Pr3CoC4 [No. 12], neutral C vacancy (V_C) | r2SCAN (remark: 4f moments left out) | ΔM_tot per vacancy 0.00 μ_B
Hg2Cd3SeS4 [I-4m2] | r2SCAN+rVV10 | magnetization M 0.0 μ_B/atom
fluoranil (C6O2F4) [No. 14], (001) slab | r2SCAN+rVV10 | surface energy σ 0.1 J m⁻²
BaZn2O3 [Immm] | HSE06 with spin-orbit coupling where it matters, over all directions | average electron effective mass 0.34 m_e
BiCuTe2 [No. 156] | r2SCAN+rVV10 | V/N 29 Å^3/atom
Pd4Au3Al [No. 12] | r2SCAN | density ρ 13.79 g cm⁻³ | energy relative to the most stable decomposition products 39 meV per atom | cohesive energy Ec 4.12 eV atom⁻¹ | D(EF) 0.36 per eV per atom
Pd4CuGa [No. 65] | r2SCAN | density ρ 10.97 g cm⁻³ | energy relative to the most stable decomposition products -10 meV per atom | cohesive energy Ec 4.25 eV atom⁻¹ | D(EF) 0.33 per eV per atom
Rh3SnB [P4/mbm] | r2SCAN | {001} Wulff area fraction 15.3 %
Pu2In [No. 194] | r2SCAN | minimum site-exchange energy of two unlike atoms 1.06 eV
Gd3NSe3 [No. 62] | r2SCAN (remark: the magnetic order is undecided) | largest local moment 6.89 μ_B | saturation magnetization 0.49 T | energetic preference for ferromagnetism over the lowest-lying alternative ordering -3 meV per magnetic atom
MnGa14AlO24 [P1] | r2SCAN | V/N 10 Å^3/atom
Sc2Ni2In [No. 127] | PBEsol | incompressibility 110 GPa
Zr2N2Se [No. 194] | DD-r2SCANH with spin-orbit coupling | energy by which the lowest direct gap exceeds the band gap with the DD-r2SCANH functional 1.30 eV
Na2AgAlP2 [No. 72] | DD-r2SCANH with spin-orbit coupling | calculated band gap Eg 2.2 eV
Ba24NiZr5O36 [No. 147] | r2SCAN | E_f -3.0 eV atom⁻¹
tau-manganese aluminum [No. 123] | r2SCAN | V/N 14 Å^3/atom
SrPr7Nb8O32 [No. 5] | r2SCAN (remark: 4f moments left out; the magnetic order is undecided) | largest local moment 0.04 μ_B | saturation magnetization 0.01 T | magnitude of the spin polarization at the Fermi level 48 %
NdThCo4 [No. 47] | r2SCAN (remark: 4f moments left out) | largest local moment 1.72 μ_B | saturation magnetization 0.00 T | magnitude of the spin polarization at the Fermi level 0.00 % | energetic preference for ferromagnetism over the lowest-lying alternative ordering -34 meV per magnetic atom
Ge2BAs [I-42d] | HSE06 | calculated band gap Eg 0.6 eV
NdSe2 [P21/c], (100) surface | r2SCAN (remark: on (100), C next to Nd, H to Se) | dissociation barrier of adsorbed CH4 (r2SCAN) 2.48 eV | r2SCAN CH4(g) dissociative chemisorption barrier 2.363 eV | dissociative chemisorption energy of CH4 with fragments on neighbouring sites at the r²SCAN level 2.22 eV | transition-state energy ETS for dissociative adsorption of CH4 (r²SCAN) 2.36 eV
Bi2SeS2 [No. 166] | HSE06 | magnetization M 0.0 μ_B/atom
Hf5IrAl2 [No. 140] | r2SCAN | incompressibility 122 GPa
GaAl3N4 [Pm], Fe on Al's site | the study of a defect (r2SCAN, against HSE06's band edges) | E_f(defect) at EF = (EV + EC)/2 for the most favorable chemical potentials 1.47 eV
ordered Mg0.75Cd0.25Te [No. 215], Cu in an interstitial position (Cu_i) | r2SCAN+rVV10, against HSE06's band edges | donor level below the CBM 0.14 eV | distance of the deepest charge transition level from the closer band edge 0.14 eV
Hf4O [Cmce], (131) surface | r2SCAN | work function φ 3.6 eV
PN9S [No. 14] | r2SCAN+rVV10 | magnetization M 0.0 μ_B/atom
Nb3C(010) [No. 59] | r2SCAN (remark: on (010), nearest to Nb) | dissociation barrier of adsorbed H2O (r2SCAN) 0.17 eV | transition-state energy ETS for dissociative adsorption of H2O (r²SCAN) -0.984 eV
ZrFe4Al(111) [No. 216] | r2SCAN | O adsorption energy (r2SCAN) -1.745 eV
FeAl6 [Cmcm], interstitial C | r2SCAN | binding energy of a single interstitial C atom -1.52 eV | relaxation volume of one C interstitial 7.6 Å³ | total magnetic moment of the cell with one extra C atom relative to the pristine cell 0.00 μ_B
CdAl4As4S [No. 160] | r2SCAN+rVV10 | calculated band gap Eg 1.9 eV
GeSeS [No. 14] | HSE06 | calculated band gap Eg 2.8 eV
ordered Mg0.5Cd0.5Se [No. 33] | HSE06 | magnetization M 0.0 μ_B/atom